LiSr2Mg7P2 [P4/nmm], wavelength: 532, thickness: 10 by PBEsol, for the best-conducting or the mean polarisation => energy of the lowest plasmon for the best-conducting or the mean polarisation 12.19 eV
SrAg2Sn2 [I4/mmm] by r2SCAN+rVV10, for the best-conducting or the mean polarisation => energy of the lowest plasmon for the best-conducting or the mean polarisation 11.76 eV